Computed values

Crystal & Symmetry & Case & Theory & Remark & Result & measured \\
\hline
ErHF & F$\bar{4}$3m, cubic & at 12 GPa & PW91+U & - & DOS within ~0.2 eV of E$_{F}$ 2.044 states/eV per atom; mean carrier speed at the Fermi energy 0.223 10⁵ m/s; degree of spin polarisation around E$_{F}$ -98.12 %; max. atomic spin moment m$_{s}$ 2.247 Bohr magnetons & - \\
Ga$_{2}$Sc$_{2}$Li & P4/mbm, tetragonal & +1.2% biaxial strain in the (100) plane & GGA-PBE & - & DOS within ~0.2 eV of E$_{F}$ 0.759 states/eV per atom; total energy per atom referenced to zero strain 1.687 meV atom⁻¹; mean biaxial stress (tension positive) 1.257 GPa & - \\
ZrW2MoN4 & P2/m & -1% biaxial strain in the (001) plane & GGA-PBEsol & - & DOS within ~0.2 eV of E$_{F}$ 0.403 states/eV per atom; total energy per atom referenced to zero strain 4.873 meV atom⁻¹; mean biaxial stress (tension positive) -7.468 GPa & - \\
Mn$_{2}$IrFe & Fm$\bar{3}$m, cubic & -1% uniaxial strain along [001] & GGA-PBEsol & - & DOS within ~0.2 eV of E$_{F}$ 0.952 states/eV per atom; mean carrier speed at the Fermi energy 2.940 10⁵ m/s; degree of spin polarisation around E$_{F}$ 80.35 %; max. atomic spin moment m$_{s}$ 2.688 Bohr magnetons & - \\
MoNbN$_{2}$ & Pmm2, orthorhombic & on the lattice of WMoN2 & RPBE & - & DOS within ~0.2 eV of E$_{F}$ 0.405 states/eV per atom & - \\
rammelsbergite (NiAs$_{2}$) & - & -1.6% biaxial strain in the (001) plane & r2SCAN meta-GGA & - & DOS within ~0.2 eV of E$_{F}$ 0.339 states/eV per atom; total energy per atom referenced to zero strain 5.820 meV atom⁻¹; mean biaxial stress (tension positive) -3.675 GPa & - \\
Al$_{3}$CuAg & Cm, monoclinic & +2.4% uniaxial strain along [100] & GGA-PBE & - & DOS within ~0.2 eV of E$_{F}$ 0.329 states/eV per atom & - \\
Zr$_{3}$HfCN$_{3}$ & R3m, rhombohedral & +2.4% biaxial strain in the (0001) plane & GGA-PBE & - & DOS within ~0.2 eV of E$_{F}$ 0.322 states/eV per atom; total energy per atom referenced to zero strain 19.96 meV atom⁻¹; mean biaxial stress (tension positive) 10.66 GPa & - \\
Mn$_{2}$SSe & P4mm, tetragonal & - & DFT-LDA & - & DOS within ~0.2 eV of E$_{F}$ 0.721 states/eV per atom; mean carrier speed at the Fermi energy 2.491 10⁵ m/s; degree of spin polarisation around E$_{F}$ -5.98 %; max. atomic spin moment m$_{s}$ 1.265 Bohr magnetons & - \\
GaRhTi$_{2}$ & Pmmm, orthorhombic & - & WC & - & DOS within ~0.2 eV of E$_{F}$ 1.007 states/eV per atom; mean carrier speed at the Fermi energy 2.868 10⁵ m/s & - \\
ZnCu$_{3}$PdV$_{3}$ & P4mm, tetragonal & - & DFT-LDA & - & DOS within ~0.2 eV of E$_{F}$ 0.642 states/eV per atom & - \\
L12 FePt3 & Pm-3m & - & GGA-PBEsol & not the ground state & DOS within ~0.2 eV of E$_{F}$ 1.104 states/eV per atom; mean carrier speed at the Fermi energy 3.141 10⁵ m/s; degree of spin polarisation around E$_{F}$ -36.29 %; max. atomic spin moment m$_{s}$ 3.274 Bohr magnetons & ordered moment = 3.3 μB (Cu3Au type, for Fe, atomically ordered, neutron diffraction) \\
ScZn3 & P63/mmc & - & LDA (VWN) & - & DOS within ~0.2 eV of E$_{F}$ 0.485 states/eV per atom & - \\
GeBiGaS4 & R3m & on the lattice of GeBiSbS4 & rev-vdW-DF2 & doubtful & DOS within ~0.2 eV of E$_{F}$ 0.102 states/eV per atom & - \\
LaI$_{2}$ & - & nanosheet & GGA-PBE & - & DOS within ~0.2 eV of E$_{F}$ 0.329 states/eV per atom & - \\
alpha-Zr & P63/mmc & +1.12% shear strain between [0001] and [1-100] & r2SCAN meta-GGA & - & DOS within ~0.2 eV of E$_{F}$ 0.840 states/eV per atom; mean carrier speed at the Fermi energy 3.747 10⁵ m/s & - \\
MoCrN$_{2}$ & P$\bar{3}$m1, trigonal & +2.4% biaxial strain in the (0001) plane, other dimensions held & DFT-LDA & doubtful & DOS within ~0.2 eV of E$_{F}$ 0.684 states/eV per atom; mean carrier speed at the Fermi energy 4.246 10⁵ m/s; total energy per atom referenced to zero strain 26.67 meV atom⁻¹; mean biaxial stress (tension positive) 19.03 GPa & - \\
Cu$_{4}$AgPt & Pm, monoclinic & on the lattice of NiAgCu4 & GGA-PBEsol & - & DOS within ~0.2 eV of E$_{F}$ 0.305 states/eV per atom & - \\
Co$_{4}$MoTi & F$\bar{4}$3m, cubic & +1.5% uniaxial strain along [111], other dimensions held & DFT-LDA & - & DOS within ~0.2 eV of E$_{F}$ 1.774 states/eV per atom & - \\
Cd$_{2}$RhMn & Fm$\bar{3}$m, cubic & at 3 GPa & GGA-PBE & - & DOS within ~0.2 eV of E$_{F}$ 0.624 states/eV per atom; mean carrier speed at the Fermi energy 4.574 10⁵ m/s; degree of spin polarisation around E$_{F}$ -28.81 %; max. atomic spin moment m$_{s}$ 3.678 Bohr magnetons & - \\
WNb & Cmmm & - & r2SCAN meta-GGA & - & DOS within ~0.2 eV of E$_{F}$ 0.636 states/eV per atom; mean carrier speed at the Fermi energy 7.351 10⁵ m/s; Hill-averaged shear modulus G$_{H}$ 72.31 GPa; isotropic Young's modulus in the Voigt–Reuss–Hill (VRH) scheme 197.9 GPa; polycrystalline Poisson's ratio ν (Hill average) 0.368; longitudinal acoustic velocity (polycrystalline average) 5.037 km s⁻¹ & - \\
WSiO4 & F-43m & at 1.5 GPa & GGA-PBEsol & - & DOS within ~0.2 eV of E$_{F}$ 0.808 states/eV per atom & - \\
IrO2 & P42/mnm & -4.5% biaxial strain in the (001) plane & GGA-PBE & - & DOS within ~0.2 eV of E$_{F}$ 0.460 states/eV per atom; total energy per atom referenced to zero strain 69.77 meV atom⁻¹; mean biaxial stress (tension positive) -24.32 GPa & - \\
1T-TaSe2 & P-3m1 & -3% biaxial strain in the (0001) plane & r²SCAN+rVV10 & - & DOS within ~0.2 eV of E$_{F}$ 0.450 states/eV per atom; mean carrier speed at the Fermi energy 6.029 10⁵ m/s; total energy per atom referenced to zero strain 22.65 meV atom⁻¹; mean biaxial stress (tension positive) -5.437 GPa & - \\
Al$_{6}$ZnPd & Pmmm, orthorhombic & -3% uniaxial strain along [100] & r2SCAN meta-GGA & - & DOS within ~0.2 eV of E$_{F}$ 0.304 states/eV per atom & - \\
RuZrPb$_{2}$O$_{6}$ & R3m, rhombohedral & - & GGA-PBEsol & - & DOS within ~0.2 eV of E$_{F}$ 0.302 states/eV per atom; degree of spin polarisation around E$_{F}$ -80.10 %; max. atomic spin moment m$_{s}$ 1.362 Bohr magnetons & - \\
FeNdO$_{3}$ & Pm$\bar{3}$m, cubic & at 20 GPa & GGA-PBE & not the ground state; doubtful & DOS within ~0.2 eV of E$_{F}$ 1.533 states/eV per atom; degree of spin polarisation around E$_{F}$ 89.66 %; max. atomic spin moment m$_{s}$ 3.091 Bohr magnetons & FeNdO3 (Pnma) at ambient pressure: ordered moment = 4.57 μB (for Fe, 43 K) \\
OsRb$_{2}$Cl$_{3}$Br$_{3}$ & Fmm2, orthorhombic & on the lattice of K2OsCl3Br3 & r2SCAN meta-GGA & - & DOS within ~0.2 eV of E$_{F}$ 0.344 states/eV per atom; degree of spin polarisation around E$_{F}$ -99.93 %; max. atomic spin moment m$_{s}$ 1.528 Bohr magnetons & - \\
IrCu & P-6m2 & - & SCAN & - & DOS within ~0.2 eV of E$_{F}$ 1.029 states/eV per atom; mean carrier speed at the Fermi energy 3.316 10⁵ m/s & - \\
SnSi$_{3}$Ge$_{4}$ & P3m1, trigonal & - & DFT-LDA & - & DOS within ~0.2 eV of E$_{F}$ 0.100 states/eV per atom & - \\
YHf2Ta & Pmm2 & on the lattice of YHf2V & GGA-PBE & - & DOS within ~0.2 eV of E$_{F}$ 1.059 states/eV per atom; mean carrier speed at the Fermi energy 2.605 10⁵ m/s & - \\
OsV$_{6}$Ge & Pm$\bar{3}$, cubic & - & GGA-PBE & - & DOS within ~0.2 eV of E$_{F}$ 0.865 states/eV per atom & - \\